First-principles data

HSE06 hybrid DFT predicts that Ga3Al5P7As [#160] (+0.75% biaxial strain in the (0001) plane) has an out-of-plane strain normal to (0001) of -0.321 %.

r2SCAN meta-GGA predicts that Cr2MoVN4 [P-6m2] (-0.75% biaxial strain in the (0001) plane) has an out-of-plane strain normal to (0001) of 0.358 %.

r2SCAN meta-GGA predicts that Ge4SiC [#156] (-2% biaxial strain in the (0001) plane) has an out-of-plane strain normal to (0001) of 0.768 %.

r2SCAN meta-GGA gives Nb4MoSi3C8 [#156] (-0.8% biaxial strain in the (0001) plane) an out-of-plane strain normal to (0001) of 0.523 %.

r2SCAN meta-GGA predicts that CsTlTaCl6 [#156] (-3% biaxial strain in the (0001) plane) has an out-of-plane strain normal to (0001) of 1.775 %.

r2SCAN meta-GGA predicts that Ga6NP5 [P3m1] (-1% biaxial strain in the (0001) plane) has an out-of-plane strain normal to (0001) of 0.456 %.

r2SCAN meta-GGA gives D024 TiPt3 [#194] (-1% biaxial strain in the (0001) plane) an out-of-plane strain normal to (0001) of 0.804 %.

DFT (PBEsol) predicts that wurtzite germanium carbide [#186] (-1.5% biaxial strain in the (0001) plane) has an out-of-plane strain normal to (0001) of 0.324 %.

DFT (PBEsol) gives Hf3Si3N8 [#146] (+3% biaxial strain in the (0001) plane) an out-of-plane strain normal to (0001) of -1.450 %.

HSE06+D3 predicts that Hf2SnS5Se [P3m1] (-3% biaxial strain in the (0001) plane) has an out-of-plane strain normal to (0001) of 1.285 %.

r2SCAN meta-GGA gives Si3GeSn2 [#156] (-2% biaxial strain in the (0001) plane) an out-of-plane strain normal to (0001) of 0.756 %.

r2SCAN meta-GGA gives Zn4Hg3Se3Te4 [#160] (+2% biaxial strain in the (0001) plane) an out-of-plane strain normal to (0001) of -1.388 %.

HSE06+D3 gives In5Ga3Se7S [P3m1] (+1.6% biaxial strain in the (0001) plane) an out-of-plane strain normal to (0001) of -0.741 %.

r2SCAN meta-GGA predicts that BaSr2Ti3O9 [#164] (+1.6% biaxial strain in the (0001) plane) has an out-of-plane strain normal to (0001) of -0.887 %.

DFT (PBEsol) predicts that PdNi2 [P-3m1] (+0.75% biaxial strain in the (0001) plane) has an out-of-plane strain normal to (0001) of -0.549 %.

r2SCAN meta-GGA predicts that Fe3Ir [#194] (+3% biaxial strain in the (0001) plane) has an out-of-plane strain normal to (0001) of -1.651 %.

r2SCAN+D3(BJ) gives ZrSnS2Se2 [#156] (-2.4% biaxial strain in the (0001) plane) an out-of-plane strain normal to (0001) of 1.348 %.

r2SCAN+D3(BJ) gives W3S2Se2Te2 [P3m1] (-2% biaxial strain in the (0001) plane) an out-of-plane strain normal to (0001) of 0.701 %.

r2SCAN+D3(BJ) gives TiMo3S6Te2 [P3m1] (-0.8% biaxial strain in the (0001) plane) an out-of-plane strain normal to (0001) of 0.354 %.

r2SCAN meta-GGA predicts that Ni2Au3CuSn6 [P-31m] (-0.5% biaxial strain in the (0001) plane) has an out-of-plane strain normal to (0001) of 0.478 %.

DFT (PBEsol) predicts that Sc2Al3BN6 [R3] (+2% biaxial strain in the (0001) plane) has an out-of-plane strain normal to (0001) of -2.301 %.

r2SCAN meta-GGA predicts that Ni2CuIn2 [#164] (-1.5% biaxial strain in the (0001) plane) has an out-of-plane strain normal to (0001) of 1.272 %.

r2SCAN meta-GGA gives WTi2Mo2C5 [#160] (-1.2% biaxial strain in the (0001) plane) an out-of-plane strain normal to (0001) of 0.980 %.

r2SCAN+rVV10 gives MnN2Se2 [#164] (-1.5% biaxial strain in the (0001) plane) an out-of-plane strain normal to (0001) of 0.600 %.

r2SCAN meta-GGA predicts that MnZrO3 [R3c] (+0.75% biaxial strain in the (0001) plane) has an out-of-plane strain normal to (0001) of -0.753 %.

r2SCAN meta-GGA gives CaY3Al8 [#160] (-1% biaxial strain in the (0001) plane) an out-of-plane strain normal to (0001) of 0.582 %.

r2SCAN meta-GGA predicts that Nb3CoNi2Si3 [#156] (-0.5% biaxial strain in the (0001) plane) has an out-of-plane strain normal to (0001) of 0.493 %.

HSE06+D3 predicts that ScSiSe3 [#148] (+1.5% biaxial strain in the (0001) plane) has an out-of-plane strain normal to (0001) of -0.836 %.

r2SCAN meta-GGA predicts that Sr2AgHgBi2 [#156] (+1.5% biaxial strain in the (0001) plane) has an out-of-plane strain normal to (0001) of -1.558 %.

DFT (PBEsol) predicts that GdYP2 [#166] (-2.4% biaxial strain in the (0001) plane) has an out-of-plane strain normal to (0001) of 1.922 %.

r2SCAN meta-GGA predicts that Li14P2N6O3 [#147] (-1.2% biaxial strain in the (0001) plane) has an out-of-plane strain normal to (0001) of 0.607 %.

HSE06 hybrid DFT predicts that NaLiSc2S4 [#156] (-3% biaxial strain in the (0001) plane) has an out-of-plane strain normal to (0001) of 1.394 %.